DFT results

| crystal | space group | case | functional | remark | E_vac − E_CBM [eV] | measured |
|---|---|---|---|---|---|---|
| CsLaTe2 | R-3m | (11-20) surface, 11.7 Å film | HSEsol | - | 2.52 | - |
| trigonal PtSSe | P-3m1 | 2D sheet, 2 ML | r²SCAN+D3(BJ) | doubtful | 5.41 | - |
| orthorhombic InAlS3 | Cmc2_1 | 2D sheet, 3 ML | TM | - | 4.42 | - |
| (010)-oriented monoclinic BaScAuS3 surface | P2_1/m | thickness t = 3.9 Å | r²SCAN | - | 2.52 | - |
| (010)-oriented rhombohedral ordered Mg0.2Hg0.8Te surface | R3m | thickness t = 9.2 Å | HISS | - | 3.92 | - |
| (100)-oriented monoclinic Mg2HfO4 surface | C2/m | thickness t = 15.8 Å | LDA | - | 2.74 | - |
| (010)-oriented monoclinic CdZn2Se3 surface | Cc | thickness t = 12.3 Å | LDA | - | 4.56 | - |
| (010)-oriented monoclinic Rb4Hg2O surface | C2/m | thickness t = 8.5 Å | r²SCAN | doubtful: the cells may differ in a second way, such as a distortion that only some of them made, so their differences needn't come from the stated change | 1.70 | - |
| (010)-oriented orthorhombic ordered Si0.5Ge0.25Sn0.25 surface | Fmm2 | H-terminated 14.5 Å slab | r²SCAN+rVV10 | - | 3.85 | - |
| CaCrO3 | Pnma | (001) surface, 5.2 Å film | r²SCAN+rVV10 | not the ground state | 4.65 | - |
| (010)-oriented monoclinic ordered Cd0.6Hg0.4Se0.4Te0.6 surface | Cm | thickness t = 6.7 Å | HSEsol | - | 3.98 | - |
| orthorhombic SnO | Pca2_1 | 2D sheet, 2 ML | r²SCAN+SOC | - | 2.88 | SnO (P4/nmm): electron affinity = 3.8 eV (printed film about 4 nm thick, UPS) |
| (010)-oriented monoclinic ordered ZnSe0.5Te0.5 surface | Cm | thickness t = 4.1 Å | SG4 | - | 3.02 | - |
| (100)-oriented orthorhombic Sn2Ge3C surface | Imm2 | thickness t = 3.9 Å | r²SCAN | - | 4.06 | - |
| Cs2LiFeCl6 | - | (110) slab, thickness ≈ 14 Å, Br substituted for the outermost Cl | r²SCAN | - | 5.76 | - |
| (001)-oriented orthorhombic LiO surface | Pnma | thickness t = 15.4 Å | rVV10 | - | 2.26 | - |
| (11-20)-oriented trigonal BaCu2Se2 surface | P-3m1 | thickness t = 10.4 Å | PBEsol | - | 2.57 | - |
| (11-20)-oriented hexagonal LiTaO2 surface | P6_3/mmc | thickness t = 7.2 Å | r²SCAN | - | 2.85 | - |
| (100)-oriented tetragonal Sn2SiGe3 surface | I-4m2 | H-terminated 4.2 Å slab | r²SCAN | - | 3.48 | - |
| monoclinic SnPtSe4 | C2/m | 2D sheet, 2 ML | HSE06 | - | 4.66 | - |
| (101)-oriented tetragonal Lu2MoO6 surface | I-42m | thickness t = 7.7 Å | WC | - | 2.99 | - |
| (001)-oriented θ-Al2O3 surface | - | thickness t = 10.9 Å | r²SCAN | - | 3.27 | Al2O3 (amorphous): electron affinity = 3 eV |
| (010)-oriented orthorhombic ZrCuGaSe3 surface | Cmcm | thickness t = 13.4 Å | PBEsol | - | 4.28 | - |
| Cs2PbCl2At2 | I4/mmm | (100) surface, 8.5 Å film | r²SCAN | - | 2.61 | - |
| (010)-oriented orthorhombic Lu2S2Te surface | Immm | thickness t = 7.8 Å | r²SCAN+D3(BJ)-ATM+SOC | - | 3.36 | - |
| SiAsS | P-1 | sheet, 2 layers | rev-vdW-DF2 | - | 4.03 | - |
| (010)-oriented orthorhombic BaO3 surface | Aea2 | thickness t = 7.1 Å | PBEsol | - | 1.86 | - |
| ordered GaTe0.5S0.5 | - | 2D sheet | PBEsol | - | 4.18 | - |
| (010)-oriented monoclinic Mg2AgInSe4 surface | Cm | thickness t = 10.6 Å | HSE06 | - | 4.08 | - |
| Na4GaI5 | C2/m | (110) surface, 8.6 Å film | r²SCAN+SOC | - | 2.14 | - |
| (010)-oriented monoclinic Sc2Ge2Se5 surface | Cm | thickness t = 5.5 Å | HSE06 | - | 3.15 | - |
| (010)-oriented orthorhombic Sr2GeO4 surface | Fddd | thickness t = 13.0 Å | r²SCAN | - | 2.23 | - |